First-principles data

With one-shot HSE06 on r2SCAN+rVV10 orbitals and geometries, we obtain for a freestanding ZrO2 membrane with (010) faces and 6 cation layers, derived from the monoclinic P21/c polymorph (pristine surfaces, 2D lattice optimized, areas of the initial as-cut cell) (remark: not checked against measurements) an E_surf (mean of both faces) of 1.24 J m-2 and a total energy relative to the bulk m-phase (P21/c) of 345.9 meV per cation.

Calculations on a freestanding HfO2 membrane with (010) faces and 5 cation layers, derived from the monoclinic P21/c polymorph (bare surfaces) with r2SCAN on r2SCAN+rVV10 geometries (remark: not checked against measurements; it may have no barrier to the lower form; only metastable) yield an E_surf (mean of both faces) of 1.93 J m-2, a total energy relative to the bulk m-phase (P21/c) of 633.2 meV per cation and an absolute electrostatic potential energy difference between the vacuum regions on either side of the slab of 0.08 eV.

With HSE06 on r2SCAN+rVV10 geometries, we obtain for a free-standing (111) film of 2 cation layers cut from monoclinic (P21/c) Hf0.5Zr0.5O2 (Hf and Zr in alternate planes, with 4 × (O replaced by 2 F) on each face per 49 Å² cell) (remark: not checked against measurements; it may have no barrier to the lower form; only metastable) an E_surf (mean of both faces, relative to the crystal and free HF and H2O at 0 K) of -0.69 J m-2, an E_form referenced to monoclinic P21/c bulk and free molecular HF and H2O at 0 K of -527.8 meV per cation, an energy of the exchange reaction between the bare film and HF, evolving H2O, per O replaced by 2 F (negative if exothermic) of -1.497 eV, an absolute electrostatic potential energy difference between the vacuum regions on either side of the slab of 0.03 eV and an ionization potential change ΔI compared with the bare slab (bulk valence band top to vacuum level, both faces averaged) of 2.99 eV.